| formula | method | mean energy of the longitudinal polar phonons [meV] |
|---|---|---|
| zircon-type hafnium(IV) silicate | r2SCAN | 77 |